DFT results

LaY2AlN (P4/mmm) was studied in GGA-PBEsol, where its volume equals 22.6 Å³ per atom.